Q: What does PET-OMat-S (machine-learned potential) give for YZn2Sn2 (No. 63)?
A: The V/N is 21.7 Å3/atom.

Q: What does BEEF-vdW give for TaMoSi (No. 46) (remark: doubtful: it includes the strain energy of another functional's geometry)?
A: The formation enthalpy is -0.45 eV/atom.

Task: estimate the LDA result for nitrogen substituting for oxygen (N_O) (next to 1 Ir and 1 W) in NbWIrO9 (No. 143) (1 in 27).
Answer: DOS near EF (about ±0.4 eV) 0.339 states/eV per atom

Q: What does PET-MAD-S 1.6 (machine-learned potential) give for Ir8Pd(0 0 1) (No. 139) (3.8 Å film)?
A: The surface energy σ is 2.81 J/m^2.

Task: estimate the MEAM (force field) result for Fe2Al(0001) (No. 164) (12.7 Å film).
Answer: surface energy σ 1.89 J/m^2

Task: estimate the PBEsol result for Zr3MoN6 (No. 36).
Answer: effective mass of electrons 0.90 m_0

Task: estimate the vdW-DF-cx result for Zn3STe2 (No. 9).
Answer: calculated band gap Eg 1.33 eV

Task: estimate the HSE06 result for the (100) surface of Hg5S2Se2Te (I-4m2) (8.7 Å film).
Answer: ionisation energy 5.63 eV

Task: estimate the PBEsol result for InSiO3(11-20) (No. 162) (7.1 Å film).
Answer: CBM depth below vacuum 4.82 eV

Task: estimate the LDA result for AgHgSI(0 1 0) (No. 19) (3.8 Å film).
Answer: ionisation energy 6.00 eV

Q: What does MACE-MPA-0 (machine-learned potential) give for a neutral vacant sulfur site (Va_S) (site 2 of 3) in WSn3S4Se4 (No. 8) (24-atom cell, from the pure elements)?
A: The energy of formation is 1.57 eV.

Q: What does HSE06 give for TaW(1 0 0) (No. 2) (10.5 Å film)?
A: The calculated band gap Eg is 0.00 eV.